Within hybrid DFT (HSE06), Rb2SrSn2S4 [C2/m] is found to have an energy of formation of -1.1 eV/atom.
BaPb4Te4S [Immm] was studied in hybrid DFT (HSE06), where its energy of formation equals -0.8 eV/atom.
TiNb3Mo5 [Imm2] was studied in PET-MAD-S 1.6 (machine-learned potential), where its energy of formation equals -0.1 eV/atom.
K2TeI2Br2 [Fmmm] was studied in PET-MAD-S 1.6 (machine-learned potential), where its energy of formation equals -1.3 eV/atom.
Ni6Zn2N [Fm-3m] was studied in DFT (r2SCAN), where its energy of formation equals -0.2 eV/atom.
TaTiCo6 [Pmm2] was studied in DFT (r2SCAN) (remark: doubtful), where its energy of formation equals -0.1 eV/atom.
Within BEEF-vdW, TaV2 [P63/mmc] (remark: doubtful: it includes the strain energy of another functional's geometry) is found to have an energy of formation of -0.1 eV/atom.
HfTiVSe6 [Cm] was studied in rVV10, where its energy of formation equals -1.0 eV/atom.
Within DFT (r2SCAN), Ca5Ga2N4 [Cmce] is found to have an energy of formation of -0.9 eV/atom.
Within DFT-PBEsol, In3Ga2AlP4Sb2 [Cm] is found to have an energy of formation of -0.2 eV/atom.
Within SCAN, K3Ag3SbAs [R3m] (remark: doubtful: it includes the strain energy of another functional's geometry) is found to have an energy of formation of -0.4 eV/atom.
Ti3TaRu2 [P4/mmm] was studied in SevenNet-l3i5 (machine-learned potential), where its energy of formation equals -0.5 eV/atom.
half-Heusler HfPtPb [F-43m] was studied in PET-MAD-S 1.6 (machine-learned potential), where its energy of formation equals -0.8 eV/atom.
Within hybrid DFT (HSE06), ScZrNi4Al2 [P-6m2] (remark: doubtful: it includes the strain energy of another functional's geometry) is found to have an energy of formation of -0.7 eV/atom.
Within DFT-PBEsol, Zn2SnGeW2O12 [P-3] is found to have an energy of formation of -1.8 eV/atom.
Within hybrid DFT (HSE06), CaRhBi [Pnma] (remark: doubtful: it includes the strain energy of another functional's geometry) is found to have an energy of formation of -0.7 eV/atom.
Within BEEF-vdW, ordered Y2AgIn0.5Ga0.5 [R-3m] (remark: doubtful: it includes the strain energy of another functional's geometry) is found to have an energy of formation of -0.4 eV/atom.
V2TiGa2 [P4/mbm] was studied in DFT-PBEsol, where its energy of formation equals -0.3 eV/atom.
Ca3Sn5GeP6 [Cm] was studied in rev-vdW-DF2, where its energy of formation equals -0.6 eV/atom.
Within DFT-PBEsol, Hf2ZrNbN4 [P-6m2] is found to have an energy of formation of -1.7 eV/atom.
V6CrRu5 [Immm] was studied in r²SCAN+rVV10, where its energy of formation equals -0.3 eV/atom.
Within rev-vdW-DF2, BaN6 [P21/m] (remark: doubtful: it includes the strain energy of another functional's geometry) is found to have an energy of formation of -0.2 eV/atom. In the lab, it shows a formation enthalpy of -0.0328 eV/atom.
YbPt3 [Pm-3m] was studied in SOGGA (remark: doubtful: it includes the strain energy of another functional's geometry), where its energy of formation equals -0.8 eV/atom.
Within PET-OMat-S (machine-learned potential), ordered Mg0.5Zn0.25Cd0.25S0.25Se0.75 [Cm] is found to have an energy of formation of -1.0 eV/atom.